Simulation summary

r2SCAN meta-GGA gives HgK4P2 (space group R-3m, No. 166) a mean electron mass of 0.31 m_e.
WC gives VMgO3 (space group Cmcm, No. 63) (under biaxial strain of -3% in the (010) plane) (remark: doubtful) a mean electron mass of 2.41 m_e.
r2SCAN meta-GGA gives Zr3Ni4Sb2As2 (space group I-42m) a mean electron mass of 0.43 m_e.
SOGGA gives AlScLa2O6 (space group P-6m2, No. 187) a mean electron mass of 0.56 m_e.
mTASK gives GeTeF6 (space group R-3, No. 148) a mean electron mass of 0.35 m_e.
DFT-LDA predicts that SnTiO4 (space group Cc) (remark: doubtful) has a mean electron mass of 4.09 m_e.
DFT-LDA predicts that AsCl5 (space group C2/m) (at 2 GPa) has a mean electron mass of 0.47 m_e.
r2SCAN meta-GGA gives Ga2BPAs2 (space group Imm2) a mean electron mass of 0.30 m_e.
r2SCAN meta-GGA predicts that Mg4CsSbAs2 (space group P4/mmm, No. 123) (under biaxial strain of +1% in the (100) plane) (remark: doubtful) has a mean electron mass of 0.24 m_e.
r2SCAN meta-GGA gives PbZnSeTe (space group P3m1) a mean electron mass of 0.41 m_e.
optB88-vdW gives C6F4Br2 (space group P21/c, No. 14) a mean electron mass of 0.67 m_e.
r²SCAN+D3(BJ) gives C10H15N3O8 (space group P1, No. 1) (remark: doubtful) a mean electron mass of 5.13 m_e.
r2SCAN meta-GGA predicts that SnPb2SrTe4 (space group P4/mmm, No. 123) has a mean electron mass of 0.15 m_e.
r2SCAN meta-GGA predicts that Ni3PtO6 (space group R3, No. 146) (remark: not the ground state) has a mean electron mass of 0.86 m_e.
r2SCAN meta-GGA predicts that ZnWO4 (space group P2/c) (-2% biaxial strain in the (010) plane) has a mean electron mass of 1.21 m_e.
r²SCAN-L predicts that K2AcBiSe4 (space group P2/m) (remark: doubtful) has a mean electron mass of 0.34 m_e.
vdW-DF-C09 predicts that Ag2BaSiS3Se (space group Cmm2, No. 35) has a mean electron mass of 0.20 m_e.
r²SCAN+rVV10 predicts that AlB3N4 (space group Cm) has a mean electron mass of 0.68 m_e.
vdW-DF-cx gives MnCdNa2Cl6 (space group R3, No. 146) a mean electron mass of 1.23 m_e.
PBEsol+D3 predicts that Ba2BiSb3O8 (space group Cm) has a mean electron mass of 1.91 m_e.
WC predicts that Pb2Zn2KRb3 (space group Pm, No. 6) (remark: doubtful: the gap is so narrow that the bands may be inverted) has a mean electron mass of 0.14 m_e.
GFN1-xTB (tight binding) predicts that Mo3S4Se2 (space group Cm, No. 8) ((001) plane strained biaxially by +3%, remaining dimensions unchanged) (remark: doubtful: it relaxed to a cell whose proportions differ from the given one's by over 8%) has a mean electron mass of 0.84 m_e.
HSE06+D3 gives C2Cl2FNS (space group P212121, No. 19) (under biaxial strain of +2.4% in the (001) plane) a mean electron mass of 2.97 m_e.
r2SCAN meta-GGA gives B3 BeTe (under biaxial strain of +1.6% in the (111) plane) a mean electron mass of 0.37 m_e.
HSE06+D3 predicts that CuCN (space group P6mm, No. 183) (at the lattice parameters of AuCN) has a mean electron mass of 0.49 m_e.
r2SCAN meta-GGA gives Sb4Ta2O11 (space group P-1, No. 2) ((001) plane strained biaxially by +3%, remaining dimensions unchanged) (remark: doubtful) a mean electron mass of 0.79 m_e.
HSE06 hybrid DFT gives PdTl2F3Br (space group Amm2, No. 38) ([001]–[100] shear strain: +6.75%) a mean electron mass of 0.84 m_e.
TASK gives HP-clinoenstatite MgSiO3 ([001]–[010] shear strain: +3.6%) a mean electron mass of 0.46 m_e.
r2SCAN meta-GGA gives Rb3SbF6 (space group R3) (remark: doubtful) a mean electron mass of 2.05 m_e.
r²SCAN+D3(BJ) predicts that C12H10P2Te2 (space group P1, No. 1) (remark: doubtful) has a mean electron mass of 2.39 m_e.
Experimentally, Ar (solid, Fm-3m) at ambient pressure has an electron mass of 0.5 m_e (from Wannier series of Xe impurity, impurity exciton spectra). DFT-LDA predicts that hexagonal close-packed Ar (at 4 GPa) has a mean electron mass of 0.44 m_e.
GFN1-xTB (tight binding) predicts that B6As5Sb (space group Pm, No. 6) (under biaxial strain of -3% in the (100) plane) has a mean electron mass of 0.33 m_e.